Simulation summary

Crystal & Symmetry & Case & Method & Remark & Result \\
\hline
gas-phase dissociative electron attachment e⁻ + B(vinyl)3 → B(vinyl)2 + C2H3⁻ & - & - & CCSD(T)//ωB97X-D3(BJ) & not checked against measurements & thermodynamic threshold energy at 0 K 4.04 eV \\
Hf$_{0.5}$Zr$_{0.5}$O$_{2}$ (polar orthorhombic, Pca2_1) co-doped with Al on 6.25% and Ga on 6.25% of cation sites, with charge-compensating vacancies on 3.12% of the O sublattice & - & stress-free, one quasi-random Hf14Zr14Al2Ga2O62 cell, lowest unconstrained path found for polarization reversal in 32 formula units & LDA & not checked against measurements; the polar phase is strongly distorted & polarization switching barrier 65.1 meV per formula unit \\
one Ne atom on free-standing pristine hexagonal bilayer SiO2 & - & - & transition-state theory on r²SCAN+rVV10 & not checked against measurements; rough, by a factor of ten or more; no tunnelling & log10 of the crossing frequency in s⁻¹ through a single pore from the gas at 1 bar, 25 °C 4.4; per-pore permeation prefactor as log₁₀(A/s⁻¹), from the free gas at 25 °C and 1 bar 6.2; log10 of the crossing frequency in s⁻¹ through a single pore from the gas at 1 bar, 400 °C 5.6; per-pore permeation prefactor as log₁₀(A/s⁻¹), from the free gas at 400 °C and 1 bar 6.4 \\
β-Si$_{3}$N$_{4}$(0001) surface terminated with 6.0 NH$_{2}$ and 6.0 NH per nm² & - & band of the antisymmetric N-H stretch of NH2 bonded to Hf and Si (mixed with the N-H stretch of weakly hydrogen-bonded NH bonded to two Si; one mode per cell) at the reacting site after the step N-H* + Hf(NEtMe)4 → N-Hf(NEtMe)3* + HNEtMe, 1.5 nm² cell & r²SCAN+rVV10 & the product may have lower forms & mean length of the bonds involved in the stretch 1.016 Å; Cartesian spring constant between the bonded atoms along the internuclear axis 40.0 eV/Å²; participation of the named motion in the band 67 % \\
TiCl$_{4}$ on the mixed nitrogen/titanium-terminated TiN (100) surface & - & - & RPBE//rev-vdW-DF2 & the same calculation in rev-vdW-DF2 missed its lab check on binding energies & ΔG of adsorption at 200 °C and a pressure of 10 Pa, harmonic adsorbate model -0.65 eV; ΔG of adsorption at 300 °C and a pressure of 10 Pa, harmonic adsorbate model -0.36 eV; ΔG of adsorption at 400 °C and a pressure of 10 Pa, harmonic adsorbate model -0.08 eV \\
gas-phase reaction Rh(C5Me5)(chd) + H2 → RhH(chd) + C5Me5H & - & chd: 1,3-cyclohexadiene & transition-state theory on PBE0-D3(BJ) & not checked against measurements; the saddle lies below the separated products; oxidative addition wasn't searched & base-10 logarithm of the per-molecule reaction rate in s⁻¹ at 200 °C and p(co-reactant) = 100 Pa -15.8; base-10 logarithm of the per-molecule reaction rate in s⁻¹ at 300 °C and p(co-reactant) = 100 Pa -11.7; base-10 logarithm of the per-molecule reaction rate in s⁻¹ at 400 °C and p(co-reactant) = 100 Pa -9.4 \\
CH$_{3}$NCH on the mixed cobalt/silicon-terminated CoSi$_{2}$ (110) surface & - & - & r²SCAN+rVV10//rev-vdW-DF2 & the same calculation in rev-vdW-DF2 missed its lab check & energy of formation from CH$_{4}$(g), NH$_{3}$(g) and H$_{2}$(g) 1.84 eV \\
amorphous SiCN:H dielectric whose H atomic fraction is 39% (represented by Si$_{36}$N$_{22}$C$_{28}$H$_{54}$) & - & reaction Si-N + HBr → Si-Br + H-N of one molecule with one Si-N bond, at one 1.77 Å bond picked as typical, with the attacked Si bonded to 1 N and 3 C, and the leaving N to 3 Si at angles of 113° and 119° to the bond & PBE0-D3(BJ) on r²SCAN+rVV10 geometries & the same calculation in r2SCAN+rVV10 missed its lab check on reaction energies; the glass is a bond-switching model & ΔE$_{rxn}$ (vs. free molecule + empty glass, negative = favourable) 0.70 eV \\
GaN(0001) with OH on three of every four top Ga atoms and H$_{2}$O on the fourth, with adsorbed HfCl$_{4}$ & - & coverage 0.95 per nm², intact & r²SCAN+rVV10 & the slab has an unscreened polarization field; the surface is metastable, as it has a lower form; a bond of the surface opens & deformation energy of the surface 2.25 eV; E(adsorbate in adsorbed geometry) − E(relaxed free adsorbate) 3.72 eV; E$_{int}$ between the deformed adsorbate and surface -8.22 eV; nonlocal correlation contribution to the adsorption energy (dispersion) -0.57 eV; adsorption-induced change in zero-point energy 0.03 eV; largest harmonic wavenumber of the adsorbed species 315 cm^-1 \\
niobium disilicide & P6$_{2}$22 & freestanding NW (wire axis ∥ [10$\bar{1}$0], D = 0.45 nm), 9 atoms per repeat, as Nb3Si6, 300 K, current along the wire & PBEsol + non-self-consistent spin-orbit coupling on rescaled r²SCAN geometries & not checked against measurements; partly reconstructed from the ideal cut; very sensitive to the Fermi level & conductance in the ballistic limit 1.49 G₀; Sharvin conductance per unit cross section G$_{Sh}$/A 0.735 ×10¹⁵ S/m²; ballistic conductance per area normalized to the bulk value 2.11; conductivity relative to bulk at the same constant relaxation time 3.20 \\
aqueous cleavage of the Si-H bond of Si(AsH2)(SiH3)(OH)-H (a cluster model of silicon with arsenic) by HF2⁻ & - & 3 further explicit waters, etchant at 1 mol/L, associative path & ωB97M-V/C-PCM//B3LYP-D4 & this method missed its lab check & free energy of the pre-reaction complex with respect to the isolated reactants at 25 °C 21.5 kJ/mol; Gibbs free energy change at 25 °C from the separated reactants to transition state 1 (Si-F bond-forming step) 48.6 kJ/mol; relative Gibbs energy of the intermediate adduct (25 °C, separated reactants taken as zero) 26.2 kJ/mol; relative Gibbs energy of TS2 (Si-H cleavage and H transfer, 25 °C, separated reactants = 0) 56.2 kJ/mol; product-complex free energy at 25 °C, referenced to the free reactants -64.5 kJ/mol \\
monoclinic (P21/c) ZrO2 with Sc on 12.5% of the cation sites and Nb on 12.5% of the cation sites & - & stress-free, one quasi-random Zr24Sc4Nb4O64 cell & HSE06 & - & direction-averaged clamped-strain static permittivity 20.5; smallest principal component of the clamped static dielectric tensor 16.8; intermediate principal static dielectric constant at constant strain 21.4; greatest principal value of the static relative permittivity tensor at zero strain change 23.4 \\